cubic CoSi2 (cobalt disilicide) in Fm-3m, Ag_i diffusion / RPBE on r2SCAN geometries (remark: not checked against measurements; a lower path may be missing) / migration barrier (in all three dimensions) 2.59 eV / solution energy at the highest saddle (against bulk Ag) 4.89 eV / migration barrier as a true interstitial, never resting on a host atom's site 3.18 eV
hexagonal WC (tungsten carbide) in P-6m2, Mn impurity, rich limits from the elemental reference phases or the onset of spontaneous vacancy formation, neglecting secondary compound phases / RPBE on r2SCAN geometries (remark: not checked against measurements) / equilibrium activation energy of diffusion as an interstitial, from its most stable site (W-rich) 8.26 eV / equilibrium activation energy of diffusion as an interstitial, from its most stable site (C-rich) 8.66 eV